{"formula": "MoP (molybdenum monophosphide)", "sg": "P6̄m2, #187", "case": "Cu impurity, Δμi ≤ 0 and vacancy E_f ≥ 0 as the only bounds on the rich limits, no limits from other compounds", "xc": "RPBE on r²SCAN geometries", "remark": "the same calculation in r2SCAN missed its lab check", "equilibrium activation energy Q for diffusion via P vacancies in the Mo-rich limit, measured from its lowest-energy site [eV]": 3.35, "P-rich equilibrium activation enthalpy of diffusion via V_P, with its most stable site as the zero of energy [eV]": 6.01}